Calculated properties

DFT-r2SCAN run on Pt5AuZn4 [P4/mmm] finished: Pt 5d orbital occupancy per atom = 9.3, occupied Pt 5d band centre relative to EF = -3.18 eV, Au 5d orbital occupancy per atom = 9.7, occupied Au 5d band centre relative to EF = -4.12 eV, Zn 3d orbital occupancy per atom = 10, occupied Zn 3d band centre relative to EF = -7.33 eV
DFT-r2SCAN run on intermetallic Rh2Al5 [No. 194] finished: 4d-projected local density of states at the Fermi level per eV per rhodium atom = 0.084, 3p-projected local density of states at the Fermi level per eV per aluminum atom = 0.066
DFT-r2SCAN run on SrNi4As3 [P4/mmm] finished: 4d-projected local density of states at the Fermi level per eV per strontium atom = 0.24, 3d-projected local density of states at the Fermi level per eV per nickel atom = 0.79, 4s-projected local density of states at the Fermi level per eV per arsenic atom = 0.041, 4p-projected local density of states at the Fermi level per eV per arsenic atom = 0.48
r2SCAN+rVV10 run on C16H16N6O12 [No. 2] finished: formation energy from the elements = -0.30 eV per atom
DFT-r2SCAN run on intermetallic SrYPd4In2 [No. 187] finished: strontium electric field gradient (Vzz) = -6.54 ×10²¹ V/m², quadrupole asymmetry parameter for strontium = 0.00, magnitude of the Sr quadrupole coupling constant = 48.2 MHz, Sr NQR frequency ν_NQR (highest line) = 8.03 MHz, yttrium electric field gradient (Vzz) = -5.08 ×10²¹ V/m², quadrupole asymmetry parameter for yttrium = 0.00
DFT-r2SCAN run on SrPd4AlSn2 [R-3m] finished: width of the hyperbolic region = 0.00 eV, ⟨ε2^inter⟩ (800–2500 nm) = 18
DFT-r2SCAN run on Ca8Sb4H2O [No. 139] finished: DOS effective mass md* of the conduction band = 1.2 mₑ, CB effective density of states at room temperature = 3.5e+19 per cm³, gap to the next-higher conduction band = 0.00 eV, effective mass (holes) = 0.49 mₑ, mdh* = 0.72 mₑ, valence band effective density of states Nv at room temperature = 1.5e+19 per cm³
r2SCAN+rVV10 run on benzenesulfonamide [No. 7] finished: magnitude of the S quadrupole coupling constant = 4.84 MHz, S NQR frequency ν_NQR (highest line) = 2.47 MHz
DFT-r2SCAN run on intermetallic NiZn2Ga [No. 194] finished: nickel electric field gradient (Vzz) = -2.21 ×10²¹ V/m², quadrupole asymmetry parameter for nickel = 0.00, magnitude of the Ni quadrupole coupling constant = 8.65 MHz, Ni NQR frequency ν_NQR (highest line) = 4.33 MHz, zinc electric field gradient (Vzz) = -2.51 ×10²¹ V/m², quadrupole asymmetry parameter for zinc = 0.00
DFT-r2SCAN run on intermetallic BaIn6 [No. 125] finished: real part of the relative permittivity at 633 nm = -3.3, imaginary dielectric function ε2(633 nm) = 29
DFT-r2SCAN run on Sr3Cu2Si4 (strontium copper silicide) [No. 12] finished: minimum copper–silicon bond distance d_min = 2.34 angstrom, minimum strontium–silicon bond distance d_min = 3.29 angstrom
r2SCAN+U run on VMoF6 (vanadium molybdenum fluoride) [No. 148] finished: elastic stiffness C15 = -8.2 GPa